Computed values

- trigonal Ga₄In₂NSb₅ in P3m1: DFT (PBEsol) formation energy 0.12 eV/atom
- monoclinic Sn₂Au₃Ni₃ in Pm: WC (remark: doubtful: it includes the strain energy of another functional's geometry) formation energy -0.09 eV/atom
- monoclinic ZrCl₄ in P2/c: SevenNet-l3i5+D3(BJ) (machine-learned potential) formation energy -1.90 eV/atom; vs measured: formation enthalpy = -2.02 eV/atom (298 K)
- hexagonal Li₂CO₃ in P6₃/mcm: DFT (PBE) formation energy -1.87 eV/atom; vs measured: Li2CO3 (C2/c): formation enthalpy = -290.1 kcal/mol